Calculated properties

LAK + Boltzmann transport with a constant mean free path gives cubic LiPd2Sn in Fm-3m (cell and coordinates from the r²SCAN meta-GGA) (remark: the same calculation in r2SCAN missed its lab check; the lattice has imaginary phonons at 295 K in one or more functionals) an apparent carrier density from the size of the mean Hall coefficient at 295 K of 83.2 ×10²² cm⁻³ and a Hall mobility at 295 K per nm of mean free path of 0.0908 cm²/(V s).

PBEsol + Boltzmann transport with a constant mean free path gives CaPd2As2 in I4/mmm (r2SCAN structure) (remark: the same calculation in r2SCAN missed its lab check) an apparent carrier density from the size of the mean Hall coefficient at 295 K of 14.1 ×10²² cm⁻³ and a Hall mobility at 295 K per nm of mean free path of 0.313 cm²/(V s).

HSE06 + Boltzmann transport with a constant mean free path predicts that tetragonal CaNi2As2 in I4/mmm (cell and coordinates from the r²SCAN meta-GGA) (remark: the same calculation in r2SCAN missed its lab check) has an apparent carrier density from the size of the mean Hall coefficient at 295 K of 7.35 ×10²² cm⁻³ and a Hall mobility at 295 K per nm of mean free path of 0.689 cm²/(V s).

r2SCAN + Boltzmann transport with a constant mean free path predicts that orthorhombic Sr3Sn5 in Cmcm (structure optimized with r2SCAN, axes chosen so that c > a > b) (remark: this method missed its lab check; the bands' parts of the mean Hall coefficient nearly cancel, so unequal scattering could change even its sign) has an apparent carrier density from the size of the mean Hall coefficient at 295 K of 5.62 ×10²² cm⁻³ and a Hall mobility at 295 K per nm of mean free path of 0.340 cm²/(V s).

LAK + Boltzmann transport with a constant mean free path predicts that cubic Lu4Rh7Ge6 in Im-3m (cell and coordinates from the r²SCAN meta-GGA) (remark: the same calculation in r2SCAN missed its lab check; the mean Hall coefficient's sign depends on the scattering that is assumed) has an apparent carrier density from the size of the mean Hall coefficient at 295 K of 1.31 ×10²² cm⁻³ and a Hall mobility at 295 K per nm of mean free path of 2.16 cm²/(V s).

r2SCAN with spin–orbit coupling + Boltzmann transport with a constant mean free path predicts that cubic SrPd3O4 in Pm-3n (cell and coordinates from the r²SCAN meta-GGA) (remark: the same calculation in r2SCAN missed its lab check; it has a gap, or nearly one, in some functional, so may be no metal) has an apparent carrier density from the size of the mean Hall coefficient at 295 K of 1.02 ×10²² cm⁻³ and a Hall mobility at 295 K per nm of mean free path of 0.446 cm²/(V s).

r2SCAN + Boltzmann transport with a constant mean free path predicts that hexagonal NbAu2 in P6/mmm (cell and coordinates from the r²SCAN meta-GGA) (remark: this method missed its lab check; the lattice has imaginary phonons at 295 K in one or more functionals; so anisotropic that a polycrystal's value can lie far from the mean) has an apparent carrier density from the size of the mean Hall coefficient at 295 K of 1.45 ×10²² cm⁻³ and a Hall mobility at 295 K per nm of mean free path of 2.48 cm²/(V s).

HSE06 + Boltzmann transport with a constant mean free path gives NbIr3 in Pm-3m (r2SCAN structure) (remark: the same calculation in r2SCAN missed its lab check) an apparent carrier density from the size of the mean Hall coefficient at 295 K of 11.4 ×10²² cm⁻³ and a Hall mobility at 295 K per nm of mean free path of 0.387 cm²/(V s).

LAK + Boltzmann transport with a constant mean free path predicts that hexagonal Hf5Ir3 in P6_3/mcm (cell and coordinates from the r²SCAN meta-GGA) (remark: the same calculation in r2SCAN missed its lab check; so anisotropic that a polycrystal's value can lie far from the mean) has an apparent carrier density from the size of the mean Hall coefficient at 295 K of 0.777 ×10²² cm⁻³ and a Hall mobility at 295 K per nm of mean free path of 3.80 cm²/(V s).

r2SCAN + Boltzmann transport with a constant mean free path gives hexagonal LaAuCd in P-62m (cell and coordinates from the r²SCAN meta-GGA) (remark: this method missed its lab check; the bands' parts of the mean Hall coefficient nearly cancel, so unequal scattering could change even its sign) an apparent carrier density from the size of the mean Hall coefficient at 295 K of 9.11 ×10²² cm⁻³ and a Hall mobility at 295 K per nm of mean free path of 0.441 cm²/(V s).

PBEsol + Boltzmann transport with a constant mean free path predicts that tetragonal LaIrGe3 in I4mm (cell and coordinates from the r²SCAN meta-GGA) (remark: the same calculation in r2SCAN missed its lab check) has an apparent carrier density from the size of the mean Hall coefficient at 295 K of 3.37 ×10²² cm⁻³ and a Hall mobility at 295 K per nm of mean free path of 0.852 cm²/(V s).

r2SCAN + Boltzmann transport with a constant mean free path predicts that Cs2Cu5Se4 in Cmcm (r2SCAN structure, axes a < c < b) (remark: this method missed its lab check; so anisotropic that a polycrystal's value can lie far from the mean; numerically unsure, as it hardly conducts in one direction) has an apparent carrier density from the size of the mean Hall coefficient at 295 K of 0.142 ×10²² cm⁻³.

r2SCAN + Boltzmann transport with a constant mean free path predicts that tetragonal YCu2Si2 in I4/mmm (cell and coordinates from the r²SCAN meta-GGA) (remark: this method missed its lab check) has an apparent carrier density from the size of the mean Hall coefficient at 295 K of 1.90 ×10²² cm⁻³ and a Hall mobility at 295 K per nm of mean free path of 2.05 cm²/(V s).

LAK + Boltzmann transport with a constant mean free path predicts that hexagonal Ta3AlC2 in P6_3/mmc (cell and coordinates from the r²SCAN meta-GGA) (remark: the same calculation in r2SCAN missed its lab check) has an apparent carrier density from the size of the mean Hall coefficient at 295 K of 0.555 ×10²² cm⁻³ and a Hall mobility at 295 K per nm of mean free path of 1.28 cm²/(V s).

r2SCAN with spin–orbit coupling + Boltzmann transport with a constant mean free path gives MgGa2 in Pbam (r2SCAN structure, axes c < a < b) (remark: the same calculation in r2SCAN missed its lab check; so anisotropic that a polycrystal's value can lie far from the mean) an apparent carrier density from the size of the mean Hall coefficient at 295 K of 2.09 ×10²² cm⁻³ and a Hall mobility at 295 K per nm of mean free path of 1.65 cm²/(V s).

LAK + Boltzmann transport with a constant mean free path gives La2MgCu2 in P4/mbm (r2SCAN structure) (remark: the same calculation in r2SCAN missed its lab check) an apparent carrier density from the size of the mean Hall coefficient at 295 K of 4.26 ×10²² cm⁻³ and a Hall mobility at 295 K per nm of mean free path of 0.903 cm²/(V s).

r2SCAN + Boltzmann transport with a constant mean free path gives hexagonal Rh6Sn4B in P6_3/mmc (cell and coordinates from the r²SCAN meta-GGA) (remark: this method missed its lab check; so anisotropic that a polycrystal's value can lie far from the mean) an apparent carrier density from the size of the mean Hall coefficient at 295 K of 0.996 ×10²² cm⁻³ and a Hall mobility at 295 K per nm of mean free path of 1.79 cm²/(V s).

LAK + Boltzmann transport with a constant mean free path predicts that Zr5GeSb3 in P63/mcm (r2SCAN structure) (remark: the same calculation in r2SCAN missed its lab check) has an apparent carrier density from the size of the mean Hall coefficient at 295 K of 0.472 ×10²² cm⁻³ and a Hall mobility at 295 K per nm of mean free path of 5.17 cm²/(V s).

HSE06 + Boltzmann transport with a constant mean free path gives YPtP in P-6m2 (r2SCAN structure) (remark: the same calculation in r2SCAN missed its lab check) an apparent carrier density from the size of the mean Hall coefficient at 295 K of 1.81 ×10²² cm⁻³ and a Hall mobility at 295 K per nm of mean free path of 1.87 cm²/(V s).

HSE06 + Boltzmann transport with a constant mean free path predicts that monoclinic CaPdSi in P2_1/c (structure optimized with r2SCAN, axes chosen so that c > a > b) (remark: the same calculation in r2SCAN missed its lab check) has an apparent carrier density from the size of the mean Hall coefficient at 295 K of 6.07 ×10²² cm⁻³ and a Hall mobility at 295 K per nm of mean free path of 0.357 cm²/(V s).

r2SCAN with spin–orbit coupling + Boltzmann transport with a constant mean free path gives A15 Nb3Pt in Pm-3n (r2SCAN structure) (remark: the same calculation in r2SCAN missed its lab check; the lattice has imaginary phonons at 295 K in one or more functionals; the mean Hall coefficient's sign depends on the scattering that is assumed) an apparent carrier density from the size of the mean Hall coefficient at 295 K of 53.0 ×10²² cm⁻³ and a Hall mobility at 295 K per nm of mean free path of 0.0647 cm²/(V s).

PBEsol + Boltzmann transport with a constant mean free path predicts that B11 ZrAg in P4/nmm (r2SCAN structure) (remark: the same calculation in r2SCAN missed its lab check) has an apparent carrier density from the size of the mean Hall coefficient at 295 K of 7.23 ×10²² cm⁻³ and a Hall mobility at 295 K per nm of mean free path of 0.663 cm²/(V s).

LAK + Boltzmann transport with a constant mean free path predicts that cubic HgTl in Pm-3m (cell and coordinates from the r²SCAN meta-GGA) (remark: the same calculation in r2SCAN missed its lab check) has an apparent carrier density from the size of the mean Hall coefficient at 295 K of 2.13 ×10²² cm⁻³ and a Hall mobility at 295 K per nm of mean free path of 3.22 cm²/(V s).

PBEsol + Boltzmann transport with a constant mean free path gives orthorhombic LaSn2 in Cmmm (relaxed using the r2SCAN functional, a the shortest axis and b the longest) (remark: the same calculation in r2SCAN missed its lab check) an apparent carrier density from the size of the mean Hall coefficient at 295 K of 3.12 ×10²² cm⁻³ and a Hall mobility at 295 K per nm of mean free path of 1.06 cm²/(V s).